Computed values

[HSE06 hybrid DFT] WC-type NbN, Zn replacing Nb (Zn_Nb), 25% Zn substitution: D(E) averaged from about 0.4 eV below to about 0.4 eV above E_F = 0.321 states/eV per atom
[SCAN+rVV10] L12 Ni3Sn (Pm-3m): D(E) averaged from about 0.4 eV below to about 0.4 eV above E_F = 0.753 states/eV per atom
[HSE06 hybrid DFT] YGe2NbO6 (Amm2), (010) surface, 12.4 Å film: E_surf = 0.53 J/m2
[PET-OMat-S (machine-learned potential)] AuLiP2 (C2/m) (remark: without LO-TO splitting): highest-frequency Γ mode without LO–TO splitting = 482 cm⁻¹
[r2SCAN+rVV10] Tl2TeCl2Br4 (C2/m), Pb replacing Tl (Pb_Tl), 1 in every 8 substituted: ΔE_sub = 1.16 eV
[HSE03] AlGa5P5Sb (Pmm2), neutral Ga-on-P antisite (Ga_P) (site 2 of 5), 24-atom supercell (remark: doubtful): calculated widest band gap in the vicinity of the Fermi level = 0.996 eV, total magnetization of the cell = 0.000 μ_B
[DFT-LDA] ScTi2Co3 (P4/mmm), neutral Co-on-Ti antisite, 24-atom cell: D(E) averaged from about 0.4 eV below to about 0.4 eV above E_F = 1.160 states/eV per atom, spin polarization P close to the Fermi level = -11.76 %, total magnetization of the cell = 2.613 μ_B, maximum local spin moment = 1.313 μ_B
[r2SCAN+SOC] VTaB3 (Cmcm), neutral vanadium vacancy (Vac_V), 50-site supercell, all Δμ = 0 relative to the elemental phases (remark: doubtful: it includes the strain energy of another functional's geometry): ΔE_f = 3.61 eV
[rev-vdW-DF2] Al4GaRhSc (P4/mmm), In replacing Al (In_Al), 1 in every 16 substituted: D(E) averaged from about 0.4 eV below to about 0.4 eV above E_F = 0.296 states/eV per atom
[HSE06 hybrid DFT] Zn5HgSe3Te3 (Cm): calculated widest band gap in the vicinity of the Fermi level = 1.426 eV, calculated E_LUMO − E_HOMO = 1.426 eV
[DFT (PBEsol)] Zn2Ag3CuSi2Te8 (C2): cell volume per atom = 28.3 A^3/atom
[SG4] ordered Cd0.8Hg0.2Se0.4Te0.6 (R3m), (010) facet, 6.7 Å thin film: ionization potential = 5.19 eV